Simulation summary

Formula; Space group; System; Theory; Remark; Formation energy [eV]
Hf3Ta2Ga3; P-31m; neutral Hf vacancy, 48-atom cell, from the pure elements; DFT (LDA); doubtful: it includes the strain energy of another functional's geometry; 4.37